When an ordered monolayer of the silanetriol C18H40O3Si (O-H* + R-Si(OH)3 → O-Si(OH)2R* + H2O, R = octadecyl) on hydroxylated monoclinic ZrO$_{2}$(-111) at a bridging-OH density of 4.5 nm⁻² is calculated with BEEF-vdW on rev-vdW-DF2 geometries (remark: not checked against measurements; the silanes aren't cross-linked; a small difference, which magnifies errors; at one density or more, includes a rearrangement of the surface; at one density or more, protons moved, so the layer isn't quite the equation's product), the incremental reaction energy per added molecule (2.25 → 4.51 nm⁻², negative if exothermic) is -0.6 eV.
We ran r2SCAN+rVV10 on rev-vdW-DF2 geometries on an ordered monolayer of the thiol C6H6S (R-SH → RS* + H*, R = phenyl, H* on a surface anion) on pristine (110) surface of rutile TiO$_{2}$ (remark: not checked against measurements; sensitive to the slab's thickness; a small difference, which magnifies errors; at one density or more, protons moved, so the layer isn't quite the equation's product) and found that its incremental reaction energy per added molecule (2.61 → 3.49 nm⁻², negative if exothermic) is -0.9 eV.